Calculated properties

We ran DFT-PBEsol on monoclinic AgInS₂O₈ (space group C2/m, monoclinic) and found that its calculated band gap is 2.1 eV. When a neutral C interstitial in YSc3C2S2 (space group P3m1) (32-atom cell) is calculated with GAM, the calculated gap between filled and empty levels is 0.000 eV. We ran DFT-r2SCAN on monoclinic Mg₄CdTe₅ (space group Cm, monoclinic) and found that its lattice constant a is 7.941 Å, its lattice constant b is 4.585 Å and its lattice constant c is 18.87 Å. We ran DFT-r2SCAN on Sr2TiSnO6 (space group Fm-3m) and found that its bulk modulus is 177 GPa. We ran r2SCAN+rVV10 on Zn substituting for Ge (site 2 of 3) in IrGe4 (space group P3121) (1 in 24) and found that its density of states within about 0.4 eV of the Fermi level is 0.263 states/eV per atom. When a neutral missing tin atom (v_Sn) in tetragonal In₁₀Sn₄Bi (space group I4/m, tetragonal) (30 atoms/cell) is calculated with HSEsol (remark: doubtful), the density of states within about 0.4 eV of the Fermi level is 0.334 states/eV per atom. When a 2D sheet of orthorhombic In₃GaSe₃S (space group Pmc2₁, orthorhombic) (1L nanosheet) is calculated with HSE06+D3 (remark: doubtful), the ionization potential is 6.5 eV. We ran MACE-MPA-0+D3(BJ) (machine-learned potential) on triclinic SbPS (space group P1, triclinic) (remark: doubtful: it relaxed to a cell whose proportions differ from the given one's by over 8%) and found that its volume is 24 Å³/atom. We ran DFT (LDA) on orthorhombic NaLiO₂ (space group Cmmm, orthorhombic) and found that its calculated band gap is 2.3 eV. We ran DFT-HSE06 on rhombohedral MgNiO₃ (space group R3̄, rhombohedral) and found that its electron effective mass is 2.78 m_e. We ran r2SCAN+rVV10 on a neutral H interstitial in NbWMo2Se8 (space group Cm) (24-atom cell, from the pure elements) and found that its formation energy is 0.7 eV. When tetragonal In₂Se₅ (space group I4/m, tetragonal) is calculated with PET-MAD-S 1.6 (machine-learned potential), the lowest optical phonon at the zone centre (negative if imaginary) is 46.86 cm⁻¹. We ran DFT-PBEsol on cubic ferrosoferric oxide (Fe₃O₄) (space group Fd3̄m, cubic) and found that its lattice constant a is 8.046 Å. In the lab, it shows a = 8.394 Å (magnetite, inverse spinel, Fe:O ratio 0.750). When a (110) film of ScAg8Zn2 (about 8 Å thick (on the ordered crystal's own axes), with Cd for the outermost Ag) is calculated with DFT-r2SCAN, the density of states within about 0.2 eV of the Fermi level is 0.420 states/eV per atom. We ran PBEsol+DMFT on Fe5CoAu2N2 (space group I4/mmm) and found that its largest lasting moment of a d shell in the paramagnet is 1.996 μB, its largest instantaneous moment of a d shell is 2.465 μB and its mass enhancement of the quasiparticles is 4.373. When the (100) facet of tetragonal magnesium sulphide (MgS) (space group P4₂/mnm, tetragonal) (10.2-Å-thick slab) is calculated with HSE12, the electron affinity is 2.7 eV.